Computed values

Calculations on ordered AlP₀.₅As₀.₅(100) (Pmn2₁) (t_film = 7.9 Å) with HSE06 yield an electron affinity (EA) of 3.64 eV.
Calculations on Br substituting for C in Sc4C3 (I-43d) (1 in 12) with r2SCAN (remark: doubtful: the moment doesn't fit the electron count, so bands are partly filled on this k-mesh) yield a total spin moment per cell of 2.284 μB and a maximum local spin moment of 0.190 μB.
Calculations on a (010)-cut slab of CuInS₂ (~8 Å thick, indexed on the ordered crystal's axes, outermost S replaced by Se) with r2SCAN yield a computed minimum direct band gap of 1.050 eV.
With HSE06, we obtain for Ba₃RaF₈ (Pm3̄m) a mass per unit volume of 5.358 g/cm³, an average nearest-neighbor distance of 2.701 angstrom, an a-axis length of 6.256 angstrom, an average bond length from Ra to its 8 closest atoms of 2.745 angstrom and an average bond length from Ba to its 8 closest atoms of 2.697 angstrom.
With HSE06, we obtain for Y₂Hf₂N₃(001) (C2/m) (t_film = 16.4 Å) a density of states N(E) averaged over approximately E_F ± 0.2 eV of 0.324 states/eV per atom.
With PBEsol, we obtain for MgScCuZn (F4̄3m) a density of states N(E) averaged over approximately E_F ± 0.4 eV of 0.504 states/eV per atom.
Calculations on a neutral magnesium vacancy (VMg) (next to 2 Hf and 10 Mg) in CaMg₁₄Hf (P6̄m2) (32-site supercell) with r2SCAN+SOC yield a density of states N(E) averaged over approximately E_F ± 0.4 eV of 0.537 states/eV per atom.
With r2SCAN, we obtain for Fe4Rh5Zn (P4/mmm) a V/N of 13.4 Å3/atom.
With PET-OMAD-S (machine-learned potential), we obtain for a neutral Ag interstitial in PtNiAgAl3 (P3m1) (24-atom cell, from the pure elements) (remark: doubtful: a label or description may not fit the structure that was computed) an E_form of 1.69 eV.
With PBEsol, we obtain for the (010) surface of In2Ga2STe5 (Cm) (8.3 Å film) an ionization potential (IP) of 5.36 eV.
With r2SCAN+SOC, we obtain for Ca10LiIn (P-1) (remark: doubtful: it includes the strain energy of another functional's geometry) a formation energy from the elements of -0.09 eV per atom.
Calculations on Mg₇PbGe₄ (C2/m) (small pair separation) with LAK yield a density of states N(E) averaged over approximately E_F ± 0.4 eV of 0.269 states/eV per atom.
With PBEsol, we obtain for IrCoNi₂Al₄ (I4mm) a density of states N(E) averaged over approximately E_F ± 0.2 eV of 0.548 states/eV per atom, a G_Hill of 68.51 GPa, an E_Hill of 183.8 GPa, an elastic tensor component C11 of 321.3 GPa, an elastic tensor component C12 of 75.63 GPa and an elastic tensor component C13 of 181.6 GPa.
With r2SCAN, we obtain for Ga₇N₃As₄ (R3) an a-axis length of 9.602 angstrom and a c lattice constant of 8.935 angstrom.
Calculations on SrTeO₄(010) (P2/c) (t_film = 18.1 Å) with PBEsol+D3 yield an ionization potential (IP) of 5.38 eV.
Calculations on DyNiIn₂ (Cmcm) with TM yield a total magnetic moment per atom of 1.21 μB per atom.